At the hybrid DFT (HSE06) level, an N vacancy near the interface, SiO2 on Si3N4 (1.1 Å into the amorphous SiO2 from interface 1, at a site bonded to 3 Si) (remark: one site in one model; the defect moves or rebonds away from this site; its rebonding leaves an atom further out short of a bond) shows a shortest distance between Si atoms on opposite sides of the vacancy, charge state 0 of 2.93 Å.